Computed values

According to DFT-r2SCAN, the (001) surface of Pd8AuIn2 (C2/m) (12.1 Å film) has a work function of 4.4 eV.
At the DFT-r2SCAN level, Heusler ErAg2In (110) (t_film = 9.7 Å) shows a work function of 3.7 eV.